Calculated properties

formula & space group & system & functional & calculated maximum bandgap in the neighbourhood of the Fermi energy [eV] & calculated highest occupied to lowest unoccupied eigenvalue gap [eV] & observed \\
\hline
TeSe$_{5}$ & P1, #1 & selenium-site bismuth (site 1 of 5), substituted fraction x = 1/25 & RPBE & 0.513 & 0.000 & - \\
ordered Ga$_{0.625}$Al$_{0.375}$Se & P3m1, #156 & - & PBE+D4 & 1.012 & 1.012 & - \\
ordered In$_{0.5}$Ga$_{0.5}$S$_{0.25}$Se$_{0.75}$ & P3m1, #156 & neutral sulfur antisite on the selenium site (site 1 of 3), biaxial ε$_{∥}$ = -0.5% on (0001), 32 atoms/cell & PBE+D3(BJ) & 0.583 & 0.583 & - \\
beta-PbO & Pbcm, #57 & neutral oxygen vacancy, periodic cell with 32 atoms & HSE06@PBE & 1.596 & 0.980 & undoped PbO (β-PbO massicot, orthorhombic, Pbcm): band gap = 2.7 eV \\